When the band of the C-H stretch of CH bonded to two C and Hf (5 modes per cell) at the reacting site before the step O-Hf(C5H5)(NMe2)2* → O-HfH(C5H5)(NMe2)* + MeN=CH2 (earlier: HfCp(NMe2)3 binds at O-H and loses NMe2 as HNMe2) on hydroxylated α-cristobalite SiO2(101) (single silanols, 4.9 OH/nm²) (1.6 nm² cell) is calculated with r2SCAN+rVV10, the average length of the stretching bonds is 1.081 Å and the Cartesian spring constant between the bonded atoms along the internuclear axis is 33.6 eV/Å². We ran r2SCAN+rVV10 on the band of the Mo-O stretch of O bonded to Mo and Si (mixed with the Si-O stretch of O bonded to Mo and Si; motion of the slab's own bonds; one mode per cell) at the reacting site after the step O-H* + MoO2Cl2 → O-MoO2Cl* + HCl on OH/H-terminated Si(100)-(2×1) (one of each per dimer, all OH on the same side of the dimer row) (1.2 nm² cell) (remark: the product may have lower forms) and found that its average length of the stretching bonds is 1.862 Å, its Cartesian spring constant between the bonded atoms along the internuclear axis is 21.8 eV/Å² and its relative contribution of the named vibration to the band is 35 %.